Calculated properties

OsCoSb4 (space group P2/m), (110) surface, 8.5 Å film by DFT-PBEsol → calculated energy gap 0.00 eV
CoNiSi4 (space group R-3m), neutral Si vacancy (10-fold site), 24-atom supercell, elemental reference states by DFT (LDA) (remark: doubtful: it includes the strain energy of another functional's geometry) → formation energy E_f 2.50 eV
Ga2NP(11-20) (space group P3m1), 3.5 Å slab by DFT-r2SCAN (remark: doubtful: it includes the strain energy of another functional's geometry) → surface energy σ 0.38 J m-2
Bi-I(0001), 3.9 Å slab by DFT (LDA) → EA 4.42 eV
α-WC, Cl-for-C substitution, 1 out of 18 by DFT-PBEsol → DOS near EF (about ±0.4 eV) 0.137 states/eV per atom
In4AsP3 (space group P-43m), neutral In-on-As antisite, 32-atom cell by DFT-PBEsol (remark: doubtful: the moment doesn't fit the electron count, so bands are partly filled on this k-mesh) → total spin moment ms of the cell 0.887 μ_B, highest spin moment of any atom 0.132 μ_B
ordered Al0.625In0.125Ga0.25P0.25As0.75 (space group Pm) by DFT-PBE → calculated energy gap 1.15 eV
CuTi2S4 (space group I4_1/amd), In-for-Cu substitution, 1 out of 4 by DFT-PBEsol → lattice parameter a 7.073 Å, unit cell dimension c 9.942 Å, mean dopant-site bond length (CN = 4) 2.415 Å, relative change in mean atomic volume 3.316 %
CuZnAsBr (space group R3m) by PBE+D3(BJ) → minimum optical phonon frequency ω_min at the Γ point (imaginary modes negative) 41.41 cm^-1
ordered Hf0.5Ti0.5O2 (space group I4_1md) by MACE-MPA-0 (machine-learned potential) → V/N 11.7 Å³/atom
SnSi5 (space group Imm2), (010) surface, 5.9 Å film, hydrogen-capped by LAK → EA 2.95 eV
ordered Sn0.75Ge0.25Se (space group Cm), 2D slab, 1-layer-thick film by DFT-PBE (remark: doubtful) → IP 3.83 eV
HfTa3(010) (space group Cmmm), 4.7 Å slab by DFT-PBEsol → surface energy σ 2.33 J m-2
MgZrO3 (space group R3c), (11-20) surface, 8.0 Å film by DFT-PBEsol → IP 6.39 eV
wurtzite ZnTe (space group P63mc) by DFT-PBE (remark: doubtful: it includes the strain energy of another functional's geometry) → E_f -0.56 eV per atom; vs lab value: ZnTe (F-43m): formation enthalpy -28.5 kcal/mol (298 K)
MnGe(001) (space group P2_13), 9.5 Å slab by DFT-PBEsol → net spin moment 1.16 μB per atom